{"compound": "Sr₃HgF₈", "space_group": "#221", "method": "r2SCAN", "electron effective mass m* [m_0]": 0.69}
{"compound": "Li2SnGeSe3S", "space_group": "Cm", "method": "PBEsol", "electron effective mass m* [m_0]": 0.33}
{"compound": "Cu₂ZnSiS₃Se", "space_group": "#8", "method": "PBEsol", "electron effective mass m* [m_0]": 0.17}
{"compound": "CsRb₂InCl₄", "space_group": "#10", "method": "r2SCAN+rVV10", "electron effective mass m* [m_0]": 0.69}
{"compound": "InAl2P2As", "space_group": "Imm2", "method": "MN15-L", "electron effective mass m* [m_0]": 0.33}
{"compound": "Cd₅ZnSeS₃Te₂", "space_group": "#8", "method": "PBEsol", "electron effective mass m* [m_0]": 0.08}
{"compound": "CsRbLi₂Se₂", "space_group": "#99", "method": "optB88-vdW", "electron effective mass m* [m_0]": 0.26}
{"compound": "Ba2Sr2As2O", "space_group": "I4/mmm", "method": "r2SCAN", "electron effective mass m* [m_0]": 0.25}